Computed values

formula  symmetry  system  theory  remark  result  measured
cubic intermetallic TiTaMnIr (1 1 0)  No. 216  t<sub>film</sub> = 8.7 Å  rMS-RPBEl  -  electronic density of states near the Fermi level (within about 0.2 eV) 0.536 states/eV per atom  -
PdNi6  R-3m  (11-20) surface, 5.0 Å film  LDA  doubtful: it includes the strain energy of another functional's geometry  E<sub>surf</sub> 2.91 J/m²  -
orthorhombic ordered Hg<sub>0.4</sub>Zn<sub>0.6</sub>Se (1 0 0)  No. 44  t<sub>film</sub> = 4.1 Å  HSE06  -  conduction band minimum below the vacuum level 3.53 eV  -
trigonal chromium niobium titanium nitride Cr<sub>3</sub>NbTi<sub>2</sub>N<sub>6</sub>  No. 156  neutral N vacancy (V<sub>N</sub>) (site 3 of 6), periodic cell with 48 atoms  r2SCAN  -  electronic density of states near the Fermi level (within about 0.4 eV) 0.279 states/eV per atom; spin polarization ratio near the Fermi energy -23.26 %; cell spin magnetic moment 29.5 Bohr magnetons; largest single-site spin moment (m<sub>max</sub>) 2.501 Bohr magnetons  -
rhombohedral intermetallic Pt<sub>2</sub>CuGa<sub>3</sub>  No. 167  neutral Pt vacancy (V<sub>Pt</sub>), periodic cell with 24 atoms  r2SCAN  -  average outward displacement of the defect's nearest neighbors -0.082 Å; maximum host-atom displacement 0.111 Å  -
Sr2GeO4  Fddd  (010) surface, 10.4 Å film  HISS  -  theoretical energy gap 4.98 eV  -
trigonal barium niobium oxide Ba<sub>5</sub>Nb<sub>4</sub>O<sub>15</sub>  No. 164  Se-on-O substitution (Se<sub>O</sub>) (site 3 of 3), substituted fraction x = 1/15  DD-r2SCANH  -  theoretical largest energy gap near the Fermi level 2.983 eV; theoretical energy gap between occupied and unoccupied states 2.983 eV  undoped Ba5Nb4O15 (layered perovskite, P-3m1): band gap 3.85 eV
monoclinic ordered In<sub>0.5</sub>Ga<sub>0.5</sub>Se<sub>0.625</sub>Te<sub>0.375</sub>  No. 6  -  HSE06+D3(BJ)  -  theoretical largest energy gap near the Fermi level 1.160 eV; theoretical energy gap between occupied and unoccupied states 1.160 eV  -